First-principles data

A Ti atom (bonded to 5 N at 2.05 to 2.16 Å; 2.1 Å from the defect's centre; in the electrode's outer plane) at an O vacancy (2.0 Å into the monoclinic HfO2(010) from the electrode's outer plane) in a stack of m-phase HfO$_2$(010) film between TiN(001) contacts was studied in PBEsol ΔSCF on r2SCAN geometries (remark: atoms' shifts narrowly missed their lab check; one small model of the interface; the stack has a lower, rebuilt form), where its Ti 2p3/2 CEBE (zero at E$_F$, scale calibrated to one measured line) equals 455.26 eV, its Ti 2p CLS vs. the average BE in the defect-free electrode interior equals -0.26 eV, its titanium 2p chemical shift excluding final-state screening, referred to the average photoemission line inside the electrode when the defect is not present equals -0.33 eV and its Ti 2p BE shift due to core-hole screening, relative to the mean line inside the electrode with the defect absent equals 0.07 eV.
Within r2SCAN ΔSCF on r2SCAN+rVV10 geometries, a surface Ti atom (bonded to 5 O, and to O of the adsorbate; 1.5 Å below the adsorbate-free surface's top heavy atom) beside the adsorbed product of the step O-H* + MoO2Cl2 → O-MoO2Cl* + HCl on hydroxylated anatase TiO$_2$(001) surface (4.7 terminal OH/nm²) (at a coverage of 0.78/nm²) (remark: its lab check passed, but had no case like this; the real surface's full reconstruction is left out; its calibration, in a metal, may not carry over; the product may have lower forms; less sure for a transition metal in a compound) is found to have a BE(Ti 2p3/2) relative to E$_{vac}$ of the surface prior to adsorption (single-line experimental calibration) of 463.36 eV.